DFT results

Within vdW-DF-cx, a neutral Ga self-interstitial (Ga_i) in Ga2LaSr (P-1, #2) (32-atom cell, from the pure elements) (remark: doubtful: it includes the strain energy of another functional's geometry) is found to have a formation energy E_f of 0.13 eV.

A neutral In vacancy (next to 1 Co and 8 In) in CoIn8 (P31m) (27-atom cell, In-rich) was studied in DFT (LDA) (remark: doubtful: it includes the strain energy of another functional's geometry), where its formation energy E_f equals 0.81 eV.